RPBE on rescaled r²SCAN geometries gives Ar bound to the Ti vacancy in titanium silicide TiSi₂ (space group Fddd, No. 70) (Ar in a 4Ti+10Si shell, one Si atom on an Ti site, vacancy-formation cost included, Ar gas and elemental Ti as reservoirs) (remark: not checked against measurements) a heat of solution without zero-point correction of 9.62 eV and an E_sol incl. r2SCAN ZPE of 9.66 eV.

LC-ωPBE-D3(BJ)/SMD//B3LYP-D4 gives the oxidation of the Si-Ge bond in the SiGe cluster model SiF₃-Ge(SiH₃)₃ by aqueous peracetic acid (reactants plus 3 explicit H2O, etchant conc. 1 M, multistep oxidative route) (remark: this method missed its lab check) a relative Gibbs energy of the pre-reactive complex (25 °C, separated reactants as zero) of 26.9 kJ/mol, a Gibbs energy of activation for TS1 measured from the separated reactants (Si-O formation and H transfer, 25 °C) of 29.8 kJ/mol, a ΔG(INT1, adduct) at 25 °C relative to separated reactants of 23.3 kJ/mol, a Gibbs free energy change ΔG on going from the separated reactants to the second TS (Si–O bond formation) at 25 °C of 42.5 kJ/mol, a relative Gibbs energy of the adduct INT2 (25 °C, separated reactants as zero) of 20.4 kJ/mol and a Gibbs energy of the third transition state relative to the separated reactants (Ge-O forms, Si-Ge breaks and O-O breaks, 25 °C) of 51.9 kJ/mol.